Computed values

- Ti$_4$Co$_2$CuIn$_4$ in No. 10: r2SCAN mean distance from the Cu site to its 10 nearest neighbours 2.908 Å